Computed values

Al3 Ga4 P7 [No. 146], As_P center (site 3 of 3), substitution level 1/21 by MACE-MPA-0 (machine-learned potential) => substitution energy 0.17 eV
Fe1 Sc3 Si3 [No. 12], Hf_Sc center (10-fold site), substitution level 1/18 by HSE => substitution energy -0.10 eV
Bi1 In4 Te2 [No. 141], S_Te center, substitution level 1/8 by r²SCAN+D3(BJ)-ATM => substitution energy -0.34 eV
gamma-Nb4N3, Se_N center (site 1 of 2), substitution level 1/15 by HSE => substitution energy 4.17 eV
Ba3 O7 Sr4 [No. 71], Ca_Sr center (site 2 of 2), substitution level 1/8 by r²SCAN+SOC => substitution energy 0.00 eV
Al3 As7 Ga4 [No. 1], Sn_Al center (site 2 of 2), substitution level 1/6 by MACE-MPA-0 (machine-learned potential) => substitution energy 1.11 eV
Cr2 Nb1 W1 [No. 123], Hf_W center, substitution level 1/8 by SG4 (remark: doubtful: it includes the strain energy of another functional's geometry) => substitution energy 0.34 eV
Au1 La1 O1 [No. 129], Zn_Au center, substitution level 1/16 by r²SCAN+rVV10 => substitution energy 0.65 eV
B1 Cu1 Pd3 Sr1 [No. 191], Fe_Pd center, substitution level 1/18 by r²SCAN => substitution energy 1.51 eV
P3 S1 Se4 Y8 [No. 166], Sc_Y center (next to 2 P, 1 S and 3 Se), substitution level 1/16 by GGA-PBEsol => substitution energy 0.47 eV
Ta4AlSi [I422], Ti substituting for Ta, 1 in 16 by GGA-PBEsol => substitution energy -0.24 eV
pyrite-type SiN2, Mg_Si center, substitution level 1/16 by PET-OMat-S (machine-learned potential) => substitution energy 2.75 eV
rock-salt InAs [Fm-3m], Se substituting for As, 1 in 16 by r²SCAN+SOC => substitution energy -1.23 eV
Fe1 Ru1 Te4 [No. 10], I_Te center (3-fold site), substitution level 1/16 by r²SCAN => substitution energy 0.92 eV
Mo2 Ta1 V1 W4 [No. 115], Zr_Ta center, substitution level 1/4 by r²SCAN+SOC => substitution energy 0.83 eV
Ag1 Sc1 Se2 [No. 160], S_Se center (6-fold site), substitution level 1/14 by BEEF-vdW (remark: doubtful: it includes the strain energy of another functional's geometry) => substitution energy -0.33 eV